Computed values

formula & system & functional & remark & quadrupole coupling C_Q of ¹⁷O [MHz] \\
\hline
amorphous InGaZnO4 (cooled at 270 K/ps) & O atom (bonded to 1 Ga and 3 Zn; 2.67 Å from the defect) at interstitial H (charge +1; as a hydroxyl; nearest metals Zn at 2.5 Å, Zn at 2.5 Å, In at 2.7 Å, Ga at 3.0 Å and Ga at 3.0 Å) & HSE06 on r2SCAN geometries & such values missed their lab check; a learned potential made the glass & -1.76 \\